Calculated properties

HSE06-D3(BJ)//r2SCAN+rVV10 predicts that the ligand transfer O* + SF4 → O-SF3* + F*, which hands F to a top Al atom (originally bonded to 3 O) on clean a-Al2O3 (1.11 nm² slab cell) (remark: not checked against measurements; one patch of a glass that a learned potential made) has an energy of the product relative to the separated reactants of -2.23 eV.

rev-vdW-DF2 gives the reaction AlH(CH3)2* → AlH(CH3)* + CH3* on Al-terminated Al3Ti(110) precovered with 10.0 Cl per nm² (1.4 nm² cell) (remark: this method puts whole depositions too far uphill; the surface itself rearranges; an adsorbed state may be short-lived; the layer rearranges into a lower form than its reference; the layer has a lower arrangement that the search missed; may include a further rebuilding of the surface) a Δ_rE for separately adsorbed species of 0.97 eV.

RPBE//r2SCAN+rVV10 predicts that the etch step (*Si)2(*SiF)CF + F(g) → (*Si)2CF2 + *SiF• (F• breaking the C-Si dimer bond, from the C side; C in place of the reacting Si atom) on dimer-reconstructed Si(100)-(2×1) surface with each dimer atom capped by one F (1.18 nm² slab cell) (remark: not checked against measurements; other bonds change too) has an energy of the product relative to the separated reactants of -4.13 eV.

optB88-vdW//rev-vdW-DF2 gives WCl6* → WCl5* + Cl* on the Si-terminated tetragonal WSi2(112) surface with 4.8 CH3/nm² preadsorbed (slab cell with a surface area of 1.24 nm²) (remark: this method puts whole depositions too far uphill; includes a transfer of charge that depends on the cell, and is probably overstated; an adsorbed state may be short-lived) a Δ_rE for separately adsorbed species of 0.26 eV.

rev-vdW-DF2 predicts that the reaction Al(C2H5)2(Cp)* → Al(C2H5)2* + (Cp)* on Al-terminated NiAl(100) (remark: this method puts whole depositions too far uphill; an adsorbate's ring lies on the surface, and has nearly left its metal) has a Δ_rE for separately adsorbed species of -0.58 eV.

RPBE//rev-vdW-DF2 gives the transfer of one oxygen atom from HCOOH* to the surface, leaving CHOH*, on Ru(10-15) initially covered with 1.8 EtCp groups/nm² (slab cell with a surface area of 1.69 nm²) (remark: not checked against measurements; an adsorbed state may be short-lived) a Δ_rE for separately adsorbed species of -0.71 eV.

r2SCAN+rVV10//rev-vdW-DF2 gives the reaction HBr* + O* -> OH* + Br* on molybdenum/silicon-terminated tetragonal MoSi2(110) (remark: not checked against measurements) a Δ_rE for separately adsorbed species of -0.91 eV.

rev-vdW-DF2 predicts that the reaction SiFCH3* → SiCH3* + F* on Si-terminated C49-TiSi2(021) (axes a < c < b) (remark: not checked against measurements) has a Δ_rE for separately adsorbed species of -0.23 eV.